Computed values

With HSE, we obtain for interstitial Ta in alpha-Al2O3 (R-3c) (charge 0, spin 1/2, about C1 symmetry, nucleus: Al with 5 O at 1.79 to 2.05 Å, 2.31 Å from the atom with the most spin) (remark: the isotropic part lacks core polarization) a ²⁷Al principal hyperfine constant A_ii (smallest in magnitude) of -34.3 MHz, an intermediate-magnitude principal value of the ²⁷Al hyperfine tensor of -35.6 MHz and a largest-magnitude principal value of the ²⁷Al hyperfine tensor of -36.7 MHz.